Simulation summary

Q: What does r2SCAN molecular dynamics give for the recoil ejection of SO2 from the surface of monolayer of MoS2, then modified (S replaced by 2 O: 2.9 per nm²) (kick along the outward normal to the group SO2 as a whole with ligands that it shared with its neighbours, which has 1 S-O and 1 O-Mo bonds to the surface and whose S lies 0.87 Å below the highest atom, 1.40 nm² cell at 0 K, one trajectory after a recoil of 2.577 eV) (remark: may be off, as the trajectory didn't conserve energy well)?
A: The net potential-energy increase ΔE$_p$ after 20.04 fs is 0.69 eV, the net potential-energy increase ΔE$_p$ after 44.04 fs is 1.33 eV, the net potential-energy increase ΔE$_p$ after 80.04 fs is 1.66 eV, the net potential-energy increase ΔE$_p$ after 266.04 fs is 1.67 eV, the net potential-energy increase ΔE$_p$ after 401.03 fs is 0.72 eV and the net potential-energy increase ΔE$_p$ after 452.03 fs is 0.61 eV.

Task: estimate the r2SCAN molecular dynamics result for the recoil ejection of ZnCl from the surface of wz-ZnO(10$\bar{1}$0) (bare, then O exchanged for 2 Cl, 4.5/nm²) (kick along the outward normal to the group ZnCl as a whole with ligands that it shared with its neighbours, which has 1 Zn-O, 2 Zn-Cl and 1 Cl-Zn bonds to the surface and whose Zn lies 1.23 Å below the highest atom, 1.34 nm² cell at 0 K, one trajectory after a recoil of 9.182 eV) (remark: may be off, as the trajectory didn't conserve energy well).
Answer: net potential-energy increase ΔE$_p$ after 13.92 fs 0.85 eV, net potential-energy increase ΔE$_p$ after 25.36 fs 1.57 eV, net potential-energy increase ΔE$_p$ after 39.53 fs 2.22 eV, net potential-energy increase ΔE$_p$ after 54.44 fs 2.79 eV, net potential-energy increase ΔE$_p$ after 70.87 fs 3.52 eV and net potential-energy increase ΔE$_p$ after 88.06 fs 3.83 eV